{"formula": "MgNi2O4", "sg": "Cmcm, No. 63", "case": "neutral Ni vacancy defect, 42-atom supercell", "xc": "hybrid DFT (HSE06)", "total magnetic moment per cell [Bohr magnetons]": 8, "largest single-site spin moment (m_max) [Bohr magnetons]": 1.269}
{"formula": "CoIr3Sb4P4", "sg": "P1, No. 1", "xc": "DFT (r2SCAN)", "E_form [eV/atom]": -0.56}
{"formula": "TaPd2", "sg": "Immm, No. 71", "xc": "hybrid DFT (HSE06)", "density of states N(E) averaged over approximately EF ± 0.4 eV [states/eV per atom]": 0.465}
{"formula": "GaAl5P6", "sg": "P-4m2", "case": "neutral P vacancy (site 2 of 3), 48-atom cell", "xc": "DFT (PBEsol)", "remark": "doubtful", "total magnetic moment per cell [Bohr magnetons]": 1}
{"formula": "Ba2OsInO6", "sg": "Fm-3m", "case": "K substituting for Ba, 1 in 6", "xc": "hybrid DFT (HSE06)", "remark": "not the ground state", "calculated widest gap in the density of states around EF [eV]": 1.560, "calculated E_gap (HOMO-LUMO) [eV]": 0.000, "total magnetic moment per cell [Bohr magnetons]": 8, "largest single-site spin moment (m_max) [Bohr magnetons]": 1.589}
{"formula": "Ni2Si3", "sg": "P63/mmc", "case": "Pt substituting for Ni, 1 in 12", "xc": "r²SCAN+rVV10", "density of states N(E) averaged over approximately EF ± 0.4 eV [states/eV per atom]": 0.261}
{"formula": "Pd3Ag4", "sg": "Immm, No. 71", "xc": "PET-OMat-S (machine-learned potential)", "atomic volume [Å3/atom]": 16.6}
{"formula": "MoCo5", "sg": "P-62m", "case": "(10-10) surface, 11.3 Å film", "xc": "HSEsol", "remark": "doubtful: it includes the strain energy of another functional's geometry", "surface energy [J/m²]": 1.78}
{"formula": "La6CO5", "sg": "C2/m, No. 12", "case": "(010) facet, 10.9 Å thick film", "xc": "DFT (r2SCAN)", "surface energy [J/m²]": 1.12}
{"formula": "LaTa2SiGeC", "sg": "P4mm, No. 99", "xc": "PET-MAD-S 1.6 (machine-learned potential)", "atomic volume [Å3/atom]": 17.7}
{"formula": "Ti3SiO8", "sg": "Pm, No. 6", "case": "neutral Ti vacancy defect (site 1 of 3), 24-atom supercell", "xc": "optB86b-vdW", "total magnetic moment per cell [Bohr magnetons]": 2, "largest single-site spin moment (m_max) [Bohr magnetons]": 0.772}
{"formula": "AgInBi", "sg": "Immm, No. 71", "case": "(100) facet, 8.3 Å thick film", "xc": "r²SCAN+SOC", "work function [eV]": 4.03}
{"formula": "RbK2V3Cl18", "sg": "Imm2, No. 44", "xc": "DFT (r2SCAN)", "remark": "doubtful", "conduction-band effective mass [m₀]": 1.84}
{"formula": "TiRh6Al5", "sg": "Cmmm, No. 65", "case": "(010) facet, 19.0 Å thick film", "xc": "DFT (PBEsol)", "surface energy [J/m²]": 1.87}
{"formula": "LaTa2Ru3", "sg": "P4/mmm", "xc": "DFT (r2SCAN)", "density of states N(E) averaged over approximately EF ± 0.4 eV [states/eV per atom]": 0.555}
{"formula": "Cu3AgBr2Cl6", "sg": "Cm, No. 8", "xc": "PBEsol+DMFT", "largest lasting magnetic moment of any d shell in the paramagnetic regime [Bohr magnetons]": 0.106, "largest instantaneous d-shell magnetic moment [Bohr magnetons]": 0.521, "QP mass enhancement": 1.055}